Calculated properties

Sc5CO5 (C2/m, monoclinic), (1 0 0) slab, thickness t = 9.4 Å; HSE06 (remark: doubtful: it includes the strain energy of another functional's geometry); surface energy γ 2.54 J m⁻²
Rh2ZnIn5 (P42/m, tetragonal), (0 0 1) slab, thickness t = 7.1 Å; r²SCAN; surface energy γ 1.23 J m⁻²
MgScIrNi (F-43m, cubic), (1 1 0) slab, thickness t = 6.6 Å; vdW-DF3-opt2 (remark: doubtful: it includes the strain energy of another functional's geometry); surface energy γ 1.75 J m⁻²
TaMo10 (C2/m, monoclinic), (1 0 0) slab, thickness t = 16.8 Å; vdW-DF-C09 (remark: doubtful: it includes the strain energy of another functional's geometry); surface energy γ 3.90 J m⁻²
ordered Ga0.5Al1.5BAs3 (P3m1, trigonal), arsenic-site germanium (site 3 of 6), 1 of 24 replaced; DSH (remark: doubtful); total spin moment per cell 0.000 μB; maximum local spin moment 0.000 μB
Hf2IrAl8 (P4/mmm, tetragonal); r²SCAN; mean density of states in a window of roughly ±0.4 eV centred on E_F 0.338 states/eV per atom
CuHf2Bi3 (P-4m2, tetragonal), neutral hafnium self-interstitial, 24-atom supercell, referenced to the pure elements; PET-OMat-S (machine-learned potential); formation energy 1.33 eV
ordered Hf0.25Zr0.25Ti0.5PdCuAl (I-42m, tetragonal); AM05; volume 14.7 A^3/atom
MgTaNi2 (P4/mmm, tetragonal); vdW-DF; mean density of states in a window of roughly ±0.4 eV centred on E_F 0.691 states/eV per atom
lanthanum platinum bismuthide (LaPtBi) (P63mc, hexagonal), neutral lanthanum vacancy, 54 atoms/cell; r²SCAN+SOC; mean density of states in a window of roughly ±0.4 eV centred on E_F 0.267 states/eV per atom
cubic perovskite strontium ferrate(IV); PBEsol+DMFT; largest long-lived d-shell local moment in the paramagnetic state 3.699 μB; max. instantaneous d moment 3.866 μB
YCu2Ga2 (I4/mmm, tetragonal); HISS; mean density of states in a window of roughly ±0.4 eV centred on E_F 0.356 states/eV per atom
selenious anhydride (SeO2) (P212121, orthorhombic), selenium-site antimony, 1 of 8 replaced; r²SCAN+D3(BJ); total spin moment per cell 1 μB; maximum local spin moment 0.153 μB
BaCdOS, (11-20) surface slab, thickness: approx. 8 Å, indexing: ordered cell, substitution: Sr for outermost Ba; HISS+SOC; calculated minimum direct energy gap 3.737 eV
La2PtGa (P21/m, monoclinic), (0 1 0) slab, thickness t = 13.0 Å; PBEsol; surface energy γ 1.00 J m⁻²
ordered In0.2Al0.8As0.2Sb0.8 (R3m, rhombohedral), (11-20) slab, thickness t = 4.3 Å; LDA; VBM depth below vacuum 5.37 eV
Cs2RbFeF6 (Fm-3m, cubic); PBEsol; formation energy -2.61 eV/atom
TiSn3S4Te4 (C2/m, monoclinic), neutral tellurium vacancy (next to 2 Sn, 1 Te and 1 Ti), 36 atoms/cell; SG4; mean density of states in a window of roughly ±0.4 eV centred on E_F 0.350 states/eV per atom
Pd6CuAl2 (Fmmm, orthorhombic), (0 0 1) slab, thickness t = 6.1 Å; HSE06; mean density of states in a window of roughly ±0.2 eV centred on E_F 0.310 states/eV per atom
Nb5Se2 (I4/mmm, tetragonal); r²SCAN+rVV10; calculated energy gap 0.00 eV
Si2CGe (C2); MACE-MPA-0 (machine-learned potential); formation energy 0.18 eV/atom
SrPt2Zn3 (P6/mmm, hexagonal), strontium-site zirconium, 1 of 6 replaced; r²SCAN+D3(BJ); mean density of states in a window of roughly ±0.4 eV centred on E_F 0.367 states/eV per atom
BeHg4S2Se3 (Imm2); r²SCAN; volume 25.4 A^3/atom
ordered Y3Sc0.5Ga0.5N4 (P2/m, monoclinic), neutral yttrium vacancy (site 3 of 4), 32 atoms/cell; r²SCAN; avg. 1NN radial relaxation around the defect (+ outward, − inward) 0.127 angstrom; largest host-atom relaxation distance 0.464 angstrom